First-principles data

* VFeRhPt (space group Pmmm), uniaxial [001] strain of +1%: PET-OMat-S (machine-learned potential) minimum optical phonon frequency ω_min at the Γ point (imaginary modes negative) 97.55 cm⁻¹